Crystal & System & Theory & Remark & Result \\
\hline
H-saturated diamond(111) with every topmost C atom capped by one H & etch step (*C)2CH2 → the surface without it + CH2(g) (CH2 leaving; once the site has reacted with 1 H2), 0.88 nm² cell & HSE06-D3(BJ)//r2SCAN+rVV10 & not checked against measurements; the path was followed in a higher electronic state & reaction energy (to the adsorbed products, before desorption) 4.04 eV \\
antipolar orthorhombic (Pbca) Hf0.5Zr0.5O2 with Mg on 3.12% of the cation sites and compensating vacancies on 1.56% of the O sites & clamped to the polar phase's (001) plane at +3% biaxial strain, in its own lowest orientation, one quasi-random Zr16Hf15MgO63 cell & r2SCAN+rVV10 & - & effective coordination number of O 3.4; mean bond length of O 2.154 Å \\
gas-phase dissociative electron attachment e⁻ + Sb(tBu)Cl$_2$ → SbCl$_2$⁻ + tBu & - & CCSD(T)//ωB97X-D3(BJ) & not checked against measurements; a ground state's spin is unsure & thermochemical threshold energy at 0 K 0.43 eV \\
reaction SiH3CH3* → SiH2CH3* + H* on Si-terminated PtSi(011) (axes b < a < c) precovered with 3.8 CH3 per nm² & 1.58 nm² cell & harmonic transition-state theory on rev-vdW-DF2 & this method missed its lab check on clean surfaces' barriers & log10 of the forward rate constant in s⁻¹ (200 °C) 6.5; log10 of the forward rate constant in s⁻¹ (300 °C) 7.4; log10 of the forward rate constant in s⁻¹ (400 °C) 8.0; log10 of the backward rate constant in s⁻¹ (300 °C, per site at unit coverages) -2.4; log10 of the reaction probability per collision from the gas (300 °C, if the layer doesn't block it) -4.8 \\
low-density a-InGaZnO$_4$ model with ρ = 5.53 g·cm⁻³ & O atom (neighbours Zn at 2.02 Å (which has 5 O), Zn at 2.06 Å (4 O), In at 2.17 Å (5 O), In at 2.22 Å (6 O)), defect-free, quenched sample 6, 1 eV broadening, energy scale calibrated to ZnO's measured peak & r2SCAN with half a core hole & not checked against measurements; a learned potential made the glass & peak cross-section of the O K-edge absorption (1st of 3 peaks) 1.28 Mb; peak cross-section of the O K-edge absorption (2nd of 3 peaks) 1.02 Mb; peak cross-section of the O K-edge absorption (3rd of 3 peaks) 0.60 Mb \\
fluorinated MgO(111), with 13.1 bridging F per nm², after adsorbing 8.7 HF per nm² & 0.92 nm² cell & r2SCAN+rVV10 & a rebuilt layer, which a real surface needn't reach & mean Bader charge before the modification (surface Mg bonded to 1 F of the added atoms) 1.75 e; mean Bader charge after the modification (surface Mg bonded to 1 F of the added atoms) 1.76 e; mean length of the intact back bonds to F, O before the modification (surface Mg bonded to 1 F of the added atoms) 2.058 Å; mean length of the intact back bonds to F, O after the modification (surface Mg bonded to 1 F of the added atoms) 2.063 Å \\
aqueous cleavage of the Ga-O bond of Ga(OH)2(H2O)-OZn(OH)(H2O)2 (a cluster model of an oxide of In, Ga, Zn or Sn, such as IGZO or ITO) by HF2⁻ & 3 further explicit waters, etchant at 1 mol/L, a path on which the metal first binds the new group & PBE0-D3(BJ)/SMD//B3LYP-D4 & this method missed its lab check; includes the metal's uptake of water; the metal may hold too few waters; forms with a further bridge, which can be much lower, were left out & Gibbs energy of the product complex relative to the separated reactants (25 °C) -11.0 kJ/mol \\
HfO$_2$/Si(001) interface & O atom (bonded to 1 H at 0.97 Å, 1 Si at 1.76 Å and 1 Hf at 2.22 Å; bonded to the added H; 0.8 Å into the amorphous HfO2 from the interface) at an O vacancy with added H (charge +3; 0.5 Å into the amorphous HfO2 from the interface) in a stack & HSE06 ΔSCF & atoms' shifts narrowly missed their lab check; one small model of the interface; includes a wider rearrangement of the stack; atoms move off their sites; the passivant doesn't stay bonded at the defect & core-level O 1s binding-energy shift (relative to the mean line inside the amorphous HfO2 without the defect) 3.28 eV \\